{"compound": "intermetallic La12Co5Zn", "space_group": "No. 71", "method": "r2SCAN", "DOS at the Fermi level [per eV per atom]": 0.69}
{"compound": "lanthanum zinc gallium germanide (LaZn2GaGe)", "space_group": "No. 129", "method": "r2SCAN", "DOS at the Fermi level [per eV per atom]": 0.16}
{"compound": "intermetallic Y3Ir2Pd", "space_group": "No. 65", "method": "r2SCAN", "DOS at the Fermi level [per eV per atom]": 0.38}
{"compound": "calcium osmium iodide (Ca2Os2I)", "space_group": "No. 194", "method": "r2SCAN+rVV10", "DOS at the Fermi level [per eV per atom]": 0.22}